Calculated properties

Crystal & Space group & System & Method & Remark & Result \\
\hline
γ-InSe & R3m & interstitial Pt & r2SCAN+rVV10 with HSE06 band edges & a lower state may be missing; spin-orbit coupling matters here, and is left out; less sure for a partly filled d or f shell; a charge may not be stable & trap level Et − Ev (1+/0) 0.00 eV; donor ionization energy (1+/0) 1.15 eV \\
cubic diamond (C) & - & substitutional Au (AuC), total spin moment of 1 μB in the +2 charge state and 2 μB in the +1 charge state & DD-r2SCAN & the spin is unsure & trap level Et − Ev (2+/1+) 0.70 eV; trap depth Ec − Et (2+/1+) 4.88 eV \\
HfO2 & Pca21 & Sr on Hf's site next to Sr on Hf's site, in its lowest form at each charge & DD-r2SCAN & not checked against measurements & acceptor ionization energy (0/1−) 1.32 eV; ∂(ε(0/-1) − E_VBM)/∂P 4 meV/GPa; pressure coefficient of the depth of the (0/-1) charge transition level below the conduction band edge 7 meV/GPa \\
diamond-cubic Ge & Fd-3m & C on Ge's site next to N on Ge's site, net spin 0 μB at charge -1 and 1 μB at charge -2, in a metastable form at charge -1 & HISS & it has rearranged away from the named sites; one charge is never the lowest (negative U); this method missed its lab check & trap level Et − Ev (1−/2−) 0.56 eV; trap depth Ec − Et (1−/2−) 0.50 eV \\
In4AsP3 & P-43m, #215 & Br substitutional on P (BrP), atomically ordered alloy & DD-RSH-CAM + a hydrogenic model with r2SCAN's band mass & - & trap level Et − Ev (2+/1+) 1.15 eV; trap depth Ec − Et (2+/1+) 0.03 eV; trap level Et − Ev (1+/0) 1.18 eV; donor ionization energy (1+/0) 0.00 eV \\
Si-I & - & Zn-O pair (Zn_Si–O_i), total spin moment of 1 μB in the -1 charge state and 0 μB in the -2 charge state & DD-r2SCAN & the pair isn't bound at some charges & trap level Et − Ev (1−/2−) 0.94 eV; trap depth Ec − Et (1−/2−) 0.20 eV \\
wurtzite CdSe & - & Li in an interstitial position (Li_i) & r2SCAN+rVV10 with HSE06 band edges + a hydrogenic model with r2SCAN's band mass & a lower state may be missing; spin-orbit coupling matters here, and is left out & trap level Et − Ev (1+/0) 1.57 eV; donor ionization energy (1+/0) 0.02 eV \\
wurtzite GaN & P6_3mc, #186 & Cd-Mg pair (CdGa–MgGa), total spin moment of 2 μB in the 0 charge state and 1 μB in the -1 charge state & HSE & - & acceptor ionization energy (0/1−) 0.36 eV; trap depth Ec − Et (0/1−) 2.85 eV \\
tetragonal BaTiO3 & P4mm & interstitial Li & HSE06 + a hydrogenic model with r2SCAN's band mass & the perfect host is probably unstable at 0 K; a lower state may be missing; the host's gap is unsure; this method missed its lab check & trap level Et − Ev (1+/0) 3.35 eV; donor ionization energy (1+/0) 0.00 eV \\
fluorite CeO2 & - & Au in an interstitial position (Au_i) & G0W0 from r2SCAN + r2SCAN relaxation energies & a lower state may be missing; spin-orbit coupling matters here, and is left out; less sure for a partly filled d or f shell; r2SCAN misplaces the host's 4f levels; an unsure finite-size correction; a charge may not be stable; the host's gap may be too narrow; not converged with the cell's size; not checked against measurements & trap level Et − Ev (5+/4+) 0.31 eV; trap level Et − Ev (4+/3+) 0.21 eV \\
4H-SiC & - & S-vacancy pair (SC–VSi), C_h–Si_k site pair, total magnetization 1 μ_B (q = -1) and 0 μ_B (q = -2) & DD-r2SCAN & - & trap level Et − Ev (1−/2−) 2.43 eV; trap depth Ec − Et (1−/2−) 1.07 eV \\
beta-Ga2O3 & C2/m, #12 & Sr substitutional on Ga (SrGa), Ga site, CN = 6 (O), d_avg = 2.00 Å, M = 2 μB (q = +1), 1 μB (q = 0), metastable at q = 0 & DD-r2SCAN & the same atoms are lower as another defect & trap level Et − Ev (1+/0) 1.34 eV; donor ionization energy (1+/0) 4.20 eV \\
monoclinic ZrO2 & P2_1/c, #14 & La substitutional on Zr (LaZr), total spin moment of 1 μB in the 0 charge state and 0 μB in the -1 charge state & HISS & the same atoms are lower as another defect; this method missed its lab check & acceptor ionization energy (0/1−) 1.19 eV; trap depth Ec − Et (0/1−) 4.94 eV \\
alpha-TeO2 & - & Ir substitutional on Te (IrTe) & r2SCAN with HSE06 band edges & spin-orbit coupling matters here, and is left out; less sure for a partly filled d or f shell; the host's gap may be too narrow & trap level Et − Ev (2+/1+) 1.00 eV; trap depth Ec − Et (2+/1+) 3.16 eV; trap level Et − Ev (1+/0) 1.40 eV; donor ionization energy (1+/0) 2.77 eV; acceptor ionization energy (0/1−) 1.88 eV; trap depth Ec − Et (0/1−) 2.29 eV \\
hexagonal La2O3 & - & N substitutional on O (NO), spin-polarized, total moment 1 μB at charge state +4 and 2 μB at charge state +3, not the lowest-energy structure but a metastable one at charge state +4 & HISS & may be a broken-symmetry spin state; one charge is never the lowest (negative U); the host itself traps this carrier about as well; this method missed its lab check & trap level Et − Ev (4+/3+) 0.72 eV; trap depth Ec − Et (4+/3+) 5.17 eV \\